- MgCo3P8O24 (space group C2): r2SCAN+U mean Bader basin volume (Mg) 4.7 Å³, mean Bader basin volume (Co) 9.1 Å³, mean Bader basin volume (P) 2.8 Å³, mean Bader basin volume (O) 15.5 Å³
- ErZrSb (space group I4/mmm, no. 139): r²SCAN mean Bader basin volume (Er) 18.5 Å³, mean Bader basin volume (Zr) 20.1 Å³, mean Bader basin volume (Sb) 35.8 Å³
- TlCl3 (space group C2/m, no. 12): r2SCAN+rVV10 mean Bader basin volume (Tl) 17.6 Å³, mean Bader basin volume (Cl) 30.7 Å³
- ordered Hf0.5Ti0.5Zn (space group P4/mmm, no. 123): r²SCAN mean Bader basin volume (Hf) 16.6 Å³, mean Bader basin volume (Ti) 12.1 Å³, mean Bader basin volume (Zn) 18.5 Å³
- TiV2Rh5 (space group Pbam): r²SCAN mean Bader basin volume (Ti) 8.7 Å³, mean Bader basin volume (V) 9.6 Å³, mean Bader basin volume (Rh) 16.7 Å³
- Ba2Mg7H18 (space group P-1): r²SCAN mean Bader basin volume (Ba) 25.8 Å³, mean Bader basin volume (Mg) 5.8 Å³, mean Bader basin volume (H) 12.0 Å³
- In2Se2S (space group I4_1md, no. 109): r2SCAN+rVV10 mean Bader basin volume (In) 20.6 Å³, mean Bader basin volume (Se) 36.6 Å³, mean Bader basin volume (S) 41.2 Å³
- LaYC (space group P3m1, no. 156): r2SCAN+rVV10 mean Bader basin volume (La) 30.0 Å³, mean Bader basin volume (Y) 24.9 Å³, mean Bader basin volume (C) 20.9 Å³